DFT results

When Pb2Sn2MgCdTe6 [C2] is calculated with r²SCAN, the mean Te-site bond distance (CN = 6) is 3.166 Å.
We ran HSE06 on Mg6Te5Se [C2/m] and found that its mean Te-site bond distance (CN = 6) is 2.952 Å.
When Sn2Pb2HgTe5 [Cm] is calculated with PBEsol, the mean Te-site bond distance (CN = 6) is 3.149 Å.
We ran r²SCAN on the lead cadmium telluride PbCd2Te3 [C2/c] and found that its mean Te-site bond distance (CN = 6) is 3.119 Å.